r2SCAN predicts that B migration by the interstitial mechanism in TaSi2 (P6222) (remark: not checked against measurements; by separate channels that join only at a higher energy) has a diffusion barrier in the (001) plane without zero-point correction of 2.05 eV and a zero-point-corrected activation energy for migration in the (001) plane of 2.01 eV.
PBEsol on rescaled r2SCAN geometries predicts that diffusion of interstitial Cl in MoSi₂ (I4/mmm) (via a kick-out step in which Cl replaces a lattice Si atom) (remark: not checked against measurements) has a diffusion barrier in the (001) plane without zero-point correction of 1.50 eV and a ZPE-corrected (001) in-plane migration barrier (ZPE from r2SCAN) of 1.47 eV.
r2SCAN predicts that diffusion of interstitial P in NTa (P6̄m2) (stable configuration: substitutional P on the N sublattice plus the ejected N atom) (remark: not checked against measurements; the small cell strains the interstitial, raising its energy; the small cell strains the saddle, raising its energy; a lower path may have been missed) has a diffusion barrier in the (001) plane without zero-point correction of 3.90 eV and a zero-point-corrected activation energy for migration in the (001) plane of 3.87 eV.
RPBE on rescaled r2SCAN geometries predicts that diffusion of interstitial S in Ru (P6₃/mmc) (remark: not checked against measurements; the small cell strains the interstitial, raising its energy; the small cell strains the saddle, raising its energy) has a diffusion barrier in the (001) plane without zero-point correction of 0.88 eV and a ZPE-corrected (001) in-plane migration barrier (ZPE from r2SCAN) of 0.86 eV.
RPBE on rescaled r2SCAN geometries gives Cl migration by the interstitial mechanism in Ta2C (P-3m1) (at rest Cl takes a site of C and pushes that atom out) (remark: not checked against measurements; the lowest interstitial has a host atom off its site, which may take a high barrier to reach; in the undisturbed crystal it would dissolve less, bind to vacancies more strongly and perhaps move faster; one hop wasn't confirmed by a DFT saddle, so a barrier may be higher; reaching this path from the most stable site may cost more) a diffusion barrier in the (001) plane without zero-point correction of 2.20 eV and a ZPE-corrected (001) in-plane migration barrier (ZPE from r2SCAN) of 2.20 eV.
RPBE on rescaled r2SCAN geometries gives diffusion of interstitial S in Al₃Nb (I4/mmm) (remark: not checked against measurements; reaching this path from the most stable site may cost more) a diffusion barrier in the (001) plane without zero-point correction of 1.05 eV and a ZPE-corrected (001) in-plane migration barrier (ZPE from r2SCAN) of 1.02 eV.
RPBE on rescaled r2SCAN geometries gives diffusion of interstitial C in AlN₂Ti (I4₁/amd) (stable configuration: substitutional C on the N sublattice plus the ejected N atom) (remark: not checked against measurements; by separate channels that join only at a higher energy) a diffusion barrier in the (001) plane without zero-point correction of 1.86 eV and a ZPE-corrected (001) in-plane migration barrier (ZPE from r2SCAN) of 1.81 eV.